DFT results

At the sX-LDA level, AlAsGaInP$_{2}$ (Cm) (remark: doubtful: it includes the strain energy of another functional's geometry) shows a ΔE$_{mix}$ vs. Cm Ga$_{2}$AlP$_{2}$As and Cm In$_{2}$AlP$_{2}$As of 7.455 meV/atom.